When maslovite (BiPtTe) is calculated with r2SCAN+rVV10, the plasma frequency ω<sub>p</sub> is 3.91 eV, the RMS Fermi velocity is 5.74 ×10⁵ m/s and the ρλ is 19.5 ×10⁻¹⁶ Ω m².
When Rh<sub>6</sub>Be<sub>5</sub>As (Cmmm, orthorhombic) is calculated with r2SCAN, the average Bader volume per Rh atom is 18.5 Å³, the average Bader volume per Be atom is 2.2 Å³ and the average Bader volume per As atom is 12.1 Å³.
When C<sub>14</sub>H<sub>10</sub>O<sub>2</sub>N<sub>2</sub>Cl<sub>2</sub> (P-1, triclinic) is calculated with HSE06, the calculated smallest valence-to-conduction band separation at the same k-point is 4.20 eV and the calculated E<sub>g</sub> (with SOC) is 3.99 eV.
We ran r2SCAN+U on Bi<sub>2</sub>NiRhO<sub>8</sub> (P2/m, monoclinic) and found that its calculated electronic band gap is 0.00 eV.
We ran r2SCAN on NbMn4Al (F-43m) and found that its total magnetic moment per atom is 0.00 Bohr magnetons per atom.
We ran r2SCAN on HfNiGe (Pnma, orthorhombic) and found that its number of electrons in occupied 4p states per Ge atom is 3.2 and its centre of gravity of the occupied Ge 4p states with respect to the Fermi energy is -3.81 eV.
When Ba<sub>3</sub>Ti<sub>4</sub>O<sub>9</sub> (C2, monoclinic) is calculated with r2SCAN+U, the Pugh's ratio B/G is 2.18, the longitudinal speed of sound is 6.10 km/s, the S-wave velocity V<sub>S</sub> is 3.26 km/s, the mean sound velocity v<sub>m</sub> is 3.64 km/s, the T<sub>D</sub> is 455 K and the κ<sub>ph</sub>,min is 1.2 W/(m·K).
When NaAgZn<sub>2</sub>Br<sub>6</sub> (C2/c, monoclinic) is calculated with r2SCAN+rVV10 shifted to the HSE06 gap, the long-wavelength limit of the optical refractive index n<sub>∞</sub> is 1.88, the high-frequency relative permittivity is 3.54, the refractive index at a wavelength of 589 nm is 1.93, the Δn(λ → ∞) is 0.024, the optical birefringence at 589 nm is 0.029 and the Abbe number is 27.
We ran r2SCAN on Hf<sub>2</sub>Zr<sub>7</sub> (P-62m, hexagonal) and found that its real dielectric function ε<sub>1</sub>(633 nm) is -0.53 and its Im(ε) at 633 nm is 28.
When Fr<sub>2</sub>VS<sub>2</sub> (Ibam, orthorhombic) is calculated with r2SCAN+rVV10, the formation energy per atom is -1.16 eV/atom.
We ran r2SCAN on Sr<sub>2</sub>PdInO<sub>6</sub> (P2<sub>1</sub>/c, monoclinic) and found that its formation energy per atom is -1.85 eV/atom.
When TmNiSb (F-43m, cubic) is calculated with r2SCAN, the elastic shear modulus is 67.7 GPa, the Young modulus is 167 GPa, the Poisson ratio (ν) is 0.23, the density ρ is 9.52 g/cm^3, the bulk modulus (K) is 104 GPa and the universal elastic anisotropy (A<sub>U</sub>) is 0.12.